Calculated properties

ωB97M-V with measured sublimation enthalpies gives the reaction MoOCl4(g) + 2 H2O(g) → Mo(s) + 3/2 O2(g) + 4 HCl(g) (remark: this method missed its lab check) an enthalpy change of the reaction at 298 K of 6.16 eV.
CCSD(T) with measured sublimation enthalpies gives RuO$_{4}$(g) + 4 H$_{2}$(g) → Ru(s) + 4 H$_{2}$O(g) an enthalpy change of the reaction at 298 K of -7.99 eV.
ωB97M(2) with measured sublimation enthalpies and rev-vdW-DF2's formation energy of the solid predicts that the reaction NbI$_{5}$(g) + 9/2 SiH$_{3}$CH$_{3}$(g) → NbSi$_{2}$(s) + 5/2 SiI$_{2}$(g) + 27/4 H$_{2}$(g) + 9/2 CH$_{3}$(g) (remark: the same calculation in ωB97M-V missed its lab check) has an enthalpy change of the reaction at 298 K of 10.65 eV.
CCSD(T) with measured sublimation enthalpies gives the reaction Ir(CH2CHCHCH2)Cp(g) + 5/4 NH3(g) → Ir(s) + 3/4 CpH(g) + CH2CHCHCH2(g) + 5/4 HCN(g) + 3/2 H2(g) an enthalpy change of the reaction at 298 K of 1.90 eV.
CCSD(T) with measured sublimation enthalpies and rev-vdW-DF2's formation energy of the solid predicts that the reaction Ni(acac)2(g) + 2/3 Si3H8(g) → NiSi2(s) + 2 CH3C(O)CHCCH2(g) + 5/3 H2(g) + 2 H2O(g) (acac: acetylacetonate) has an enthalpy change of the reaction at 298 K of 1.44 eV.
ωB97M(2) with measured sublimation enthalpies and rev-vdW-DF2's formation energy of the solid predicts that the reaction 3 Pt(MeCp)(CH3)3(g) + SiHCl3(g) → Pt3Si(s) + 3 cyclo[C(CH2)CHCHCHCH](g) + 2 C2H4(g) + 5 CH4(g) + 3 HCl(g) (remark: the same calculation in ωB97M-V missed its lab check) has an enthalpy change of the reaction at 298 K of -1.00 eV.
ωB97M(2) with measured sublimation enthalpies predicts that the reaction 1/2 [RhCl(PF3)2]2(g) + 1/2 H2O(g) → Rh(s) + 2 PF3(g) + 1/4 O2(g) + HCl(g) (remark: the same calculation in ωB97M-V missed its lab check) has an enthalpy change of the reaction at 298 K of 2.31 eV.
ωB97M-V with measured sublimation enthalpies and rev-vdW-DF2's formation energy of the solid predicts that the reaction 2 RuCp2(g) + 3 SiH3N(CH3)2(g) → Ru2Si3(s) + 3 CH3NCH2(g) + 10 C2H2(g) + 6 H2(g) (remark: this method missed its lab check) has an enthalpy change of the reaction at 298 K of 20.08 eV.